Computed values

VO₂Te in #12 by r2SCAN+U -> Vzz at the V nucleus -5.08 ×10²¹ V/m², V-site field-gradient asymmetry parameter 0.32, absolute value of eQV_zz/h at the vanadium nucleus 6.39 MHz, highest nuclear quadrupole resonance frequency of vanadium 1.36 MHz, Vzz at the O nucleus 5.24 ×10²¹ V/m², O-site field-gradient asymmetry parameter 0.03
La2Rh2Sn in Immm by DFT-r2SCAN -> Vzz at the Sn nucleus 2.66 ×10²¹ V/m², Sn-site field-gradient asymmetry parameter 0.25
ZnN₄H₈Cl₂ in #12 by r2SCAN+rVV10 -> average Bader volume of Zn 9.8 Å3, average Bader volume of N 11.1 Å3, average Bader volume of H 3.1 Å3, average Bader volume of Cl 29.3 Å3
BaRh5P2 in Immm by DFT-r2SCAN -> V/N 16.4 Å3/atom
CoSn(PO₄)₂ in #11 by r2SCAN+U -> elastic tensor component C44 48.2 GPa, elastic tensor component C55 43.2 GPa, elastic tensor component C66 33.7 GPa, elastic tensor component C15 2.7 GPa, elastic tensor component C25 0.6 GPa, elastic tensor component C35 13.0 GPa
CsLiPdF₆ in #149 by DFT-r2SCAN -> effective mass of electrons in the (001) plane 12 mₑ, electron effective mass along c 25 mₑ
LaPt₂Zn₃ in #191 by DFT-r2SCAN -> average Bader volume of La 22.2 Å3, average Bader volume of Pt 21.7 Å3, average Bader volume of Zn 14.4 Å3
La2Au5Al3 in Ibam by DFT-r2SCAN -> bare Drude plasma energy 3.24 eV, lowest unscreened intraband plasma energy over electric-field directions 2.70 eV, energy of the lowest-lying plasmon 11.00 eV, localised surface plasmon Q factor (−ε1/ε2) for 633 nm light 0.78, solar absorptance at zero transmittance 33 %, visible light transmission (VLT) through a 10 nm film 37 %
CaCuGaGe2 in I-4m2 by DFT-r2SCAN -> Vzz at the Ge nucleus -8.37 ×10²¹ V/m², Ge-site field-gradient asymmetry parameter 0.34, absolute value of eQV_zz/h at the germanium nucleus 39.6 MHz, highest nuclear quadrupole resonance frequency of germanium 6.54 MHz
Pd₈AgGe₂ in #71 by DFT-r2SCAN -> Fermi-level DOS projected onto Pd 4d orbitals (per eV per Pd atom) 0.30, Fermi-level DOS projected onto Ag 4d orbitals (per eV per Ag atom) 0.13, Fermi-level DOS projected onto Ge 4s orbitals (per eV per Ge atom) 0.095, Fermi-level DOS projected onto Ge 4p orbitals (per eV per Ge atom) 0.39
Cu2HgIn2S5 in Cm by DFT-r2SCAN -> elastic tensor component C46 -5.2 GPa
SrTcMnP₂ in #119 by DFT-r2SCAN -> bare Drude plasma energy 3.35 eV, lowest unscreened intraband plasma energy over electric-field directions 1.94 eV, energy of the lowest-lying plasmon 17.16 eV, solar absorptance at zero transmittance 53 %, visible light transmission (VLT) through a 10 nm film 31 %, hyperbolic window width 0.00 eV
Ru₂Rh in #12 by DFT-r2SCAN -> Drude plasma frequency 6.99 eV, √⟨v_F²⟩ 5.23 ×10⁵ m/s, product of resistivity and mean free path 5.69 ×10⁻¹⁶ Ω m², minimum plasma energy ħω_p 6.00 eV, maximum Drude plasma frequency 7.77 eV, resistivity–mean free path product along the best axis 4.76 ×10⁻¹⁶ Ω m²
MgPtAl₂ in #63 by DFT-r2SCAN -> Fermi-level density of states g(EF) in the presence of SOC 0.30 per eV per atom, cohesive energy with SOC 4.27 eV/atom
TiNiB₄ in #191 by DFT-r2SCAN -> reflectivity at 450 nm 44 %, reflectivity at 550 nm 46 %, reflectivity at 633 nm 50 %, reflectivity at 650 nm 51 %
Fe₁₅O₁₆ in #1 by r2SCAN+U -> average Bader volume of Fe 9.2 Å3, average Bader volume of O 12.0 Å3